r2SCAN+rVV10 gives Pb4InTe5 [I4/mmm] a volume of 33.4 Å3/atom. DFT-PBEsol gives monoclinic Sc2TiTaN5 [Cm, monoclinic] a volume of 11.5 Å3/atom.